Formula & Functional & Remark & Activation barrier from reactants adsorbed at infinite separation [eV] \\
\hline
*AlH(CH₃)₂I + *ScI₂ → *Al(CH₃)₂I + *ScHI₂ on the mixed Al/Sc-terminated Al₃Sc(111) surface & r2SCAN+rVV10//rev-vdW-DF2 & the same calculation in rev-vdW-DF2 missed its lab check; the barrier may be too low, as DFT didn't follow the whole path; a lower minimum lies just before the saddle; the top lies below the separated reactants or products & -0.17 \\